[transition-state theory on rev-vdW-DF2//r2SCAN+rVV10 (no better than guessing on published processes)] pristine Pt(111) compared to a-HfO2 with a surface OH density of 6.7 per nm², initial uptake of tetrakis(dimethylamido)hafnium after the inhibitor (dimethylamino)trimethylsilane (100 Pa; a layer with a one-molecule gap in each cell wherever it stays), precursor partial pressure 10 Pa (remark: this method missed its lab check on sticking probabilities; first steps on ideal surfaces, not a film's selectivity; one patch of a glass that a learned potential made; this approach missed its lab check on selectivity; uptake on HfO2 is rough; uptake on Pt(111) may be too high): log10[uptake rate on Pt(111) / uptake rate on HfO2] at 150 °C = 3.1, log10[uptake rate on Pt(111) / uptake rate on HfO2] at 250 °C = 4.3